## Y3AlO (Pm-3m), neutral Al-on-Y antisite, 40-atom cell, from the pure elements
SCAN results
remark: doubtful: it includes the strain energy of another functional's geometry
formation energy E_f: 1.74 eV